Formula, Space group, System, Functional, Result, measured
cubic perovskite potassium tantalum oxide, -, "-4.5% uniaxial strain along [111], other dimensions held", GW (G0W0 from PBE), calculated band gap 3.33 eV, "unstrained KTaO3 (perovskite, Pm-3m): band gap 3.6 eV"
Cr₃ZnInO₈, P6₃mc, -, PBE+U, magnetic moment per atom 0.54 μ_B/atom, -
Ga₂Al₄PAs₅, P3m1, -, PET-OMat-S (machine-learned potential), atomic volume 23.1 Å³ per atom, -
Heusler VFe₂Al, -, -, SevenNet-0 (machine-learned potential), formation energy per atom -0.43 eV/atom, -
PbZnO₂, P4mm, on the lattice of SnZnO2, r²SCAN+rVV10, calculated E_g (direct) 2.159 eV, -
PtNiSi, F4̄3m, -, PBEsol, frequency of the lowest Γ-point optical mode (negative values denote imaginary frequencies) 189.3 1/cm, -
Mn₃CuAu₂Sn₂, Amm2, -1% uniaxial strain along [100], PBE, longest Au–X distance (X = first-shell neighbor) 3.135 Å; avg. transverse strain ε_T 0.336 %, -
MnPdNiGe, F4̄3m, -, PBE, atomic volume 13.8 Å³ per atom, -
SiGe, Cm, -1.5% uniaxial strain along [100], LDA, atomic volume 20.7 Å³ per atom, -
TiW, Cmmm, -, EAM (force field), frequency of the lowest Γ-point optical mode (negative values denote imaginary frequencies) 99.43 1/cm, -
lead diiodide, P4₂/mnm, -, HSE06, calculated band gap 2.72 eV, "PbI2 (P-3m1): band gap 2.32 eV (298 K, direct)"
In₃GaS₄, -, 2D sheet, PBE, hole conductivity effective mass (directional harmonic mean) 4.233 mₑ, -
AlInGa2O6, P-3m1, -, MACE-MPA-0 (machine-learned potential), atomic volume 11.0 Å³ per atom, -
Sr₂WMoO₆, Fm3̄m, -, r2SCAN, density of states N(E) averaged over approximately E_F ± 0.2 eV 0.185 states/eV per atom, -
VPtSe4, C2/m, -2.4% biaxial strain in the (100) plane, optB88-vdW, density of states N(E) averaged over approximately E_F ± 0.2 eV 0.420 states/eV per atom; spin polarisation in the vicinity of the Fermi level 56.82 %; maximum site-projected spin moment 1.239 Bohr magnetons, -
K₂RuMoO₆, P4/mmm, -, PBE, density of states N(E) averaged over approximately E_F ± 0.2 eV 0.348 states/eV per atom; modulus of rigidity (Hill average) 106.4 GPa; aggregate Young's modulus Y (VRH) 264.3 GPa; second-order elastic constant C11 347.5 GPa; second-order elastic constant C12 108.7 GPa; second-order elastic constant C13 72.12 GPa, -